* tetragonal ZrMg₃Sc₂ (P4/mmm, No. 123): r²SCAN ε″ (interband, 3 eV) 8.1, ε″ (interband, 5 eV) 5.7